IrLuO12Sc5 (P1, #1) | HSE06 | mean distance from Lu to its 6 nearest neighbours 2.227 Å
Lu4Sc2IrO12 (P1) | HSE06 | mean distance from Lu to its 6 nearest neighbours 2.238 Å